Simulation summary

Within r2SCAN, monoclinic K3AgHgSb2 (space group Pc) is found to have a cell volume per atom of 40 Å^3/atom. triclinic KMg6AlGe3O13(OH)F (space group P-1) was studied in r2SCAN, where its weighted surface energy γ̄ (Wulff shape) equals 0.63 J/m², its area fraction of the dominant facet family in the Wulff shape equals 70 %, its ECS flatness equals 4.18, its elongation ratio of the Wulff shape equals 1.09, its Wulff crystal sphericity equals 0.64 and its formation energy of a 5 nm nanoparticle equals -2.484 eV per atom. Within r2SCAN, the (112) face of tetragonal palladium(II) selenide (space group P42/m) is found to have a surface energy σ of 0.8 J/m². orthorhombic Hf2TiTa2OsAu2 (space group Pmma) was studied in PBEsol, where its density equals 16.17 g/cm³, its energy above the convex hull of competing phases equals 123 meV/atom and its total density of states (TDOS) at EF equals 0.82 per eV per atom. hexagonal BaPtAu4 (space group P6/mmm) was studied in r2SCAN, where its density equals 14.38 g/cm³, its cohesive energy (E_coh) equals 4.04 eV per atom and its total density of states (TDOS) at EF equals 0.226 per eV per atom. Mo5SiB2 (space group I4/mcm) was studied in r2SCAN, where its calculated bandgap equals 0.0 eV. When Mo5SiB2 (I4/mcm) is measured, the band gap is 0 eV (Mo5SiB2 type (T2 phase), a metal, no gap). Within r2SCAN+rVV10, V(Se)^× in trigonal indium(I) selenide (space group P-3m1) (Se-rich conditions) is found to have a formation enthalpy of 2.0 eV. Within r2SCAN, the (0001) surface of BaPtGa (space group P-6m2) is found to have a surface energy σ of 0.7 J/m². Within r2SCAN+rVV10, trigonal TiSi(P2O7)2 (space group P-3) is found to have a density of 2.88 g/cm³, an energy above the convex hull of competing phases of 27 meV/atom and a cohesive energy (E_coh) of 5.78 eV per atom. Within r2SCAN, orthorhombic Nb2FeAl3 (space group Cmcm) is found to have a density of 5.90 g/cm³, an energy above the convex hull of competing phases of -38 meV/atom, a cohesive energy (E_coh) of 5.13 eV per atom and a total density of states (TDOS) at EF of 0.49 per eV per atom. Within r2SCAN+rVV10, with faces that a learned potential relaxed and DFT didn't, orthorhombic RbSi5P3 (space group Pmmn) is found to have a nanoparticle formation energy ΔEf at a size of 5 nm, using slab models relaxed only with a machine-learned interatomic potential of -0.141 eV per atom. The (001) surface of AgIn3Sb2Te2 (space group P-4m2) was studied in the study of adsorption in HSE06+D4 (starting from r2SCAN+rVV10's structures), where its S* adsorption energy ΔE_ads (hybrid DFT, HSE06+D4) equals 0.66 eV. Within r2SCAN+rVV10, trigonal OsIr2 (space group P3112) is found to have a bulk modulus of 407 GPa. The (110) face of monoclinic magnesium pyroarsenate (space group P21/c) was studied in r2SCAN, where its surface energy σ equals 0.6 J/m². Within r2SCAN, the (01-12) face of rhombohedral La15Al16O48 (space group R32) is found to have a surface energy σ of 1.4 J/m². monoclinic Sr2Ca3V3O13 (space group P21/m) was studied in r2SCAN+U, where its largest site-resolved magnetic moment equals 0.87 μ_B, its saturation magnetization equals 0.00 T and its magnetic energy difference ΔE = E_other − EFM (lowest-energy other order) equals -8 meV per magnetic atom.